Calculated properties

## HgZn$_{2}$In (space group F-43m)
PET-OMat-S (machine-learned potential) results
volume: 22 A^3/atom